crystal, system, method, remark, mean length of the stretching bonds [Å], hydrogen-bond length from H to Cl [Å]
a-SiO₂ (4.1 OH/nm²), "band of the O-H stretch of weakly hydrogen-bonded OH bonded to Si (one mode per cell) at the reacting site before the step O-H* + (O)2MoCl3* → (O)3MoCl2* + HCl (earlier: MoCl5 binds at O-H and loses Cl as HCl, then the grafted group loses Cl as HCl to another O-H), simulation cell of 1.5 nm²", r²SCAN+rVV10, "one small patch, and a learned potential made the glass", 0.964, 2.78